Co [P63/mmc], in hydrostatic tension by DFT-r2SCAN (remark: past the first instability in PBEsol) → stress under hydrostatic tension at 8% mean linear strain 30.0 GPa, stress under hydrostatic tension at 10% mean linear strain 30.8 GPa, stress under hydrostatic tension at 12% mean linear strain 30.4 GPa, stress under hydrostatic tension at 14% mean linear strain 30.6 GPa, stress under hydrostatic tension at 16% mean linear strain 30.3 GPa, stress under hydrostatic tension at 18% mean linear strain 29.6 GPa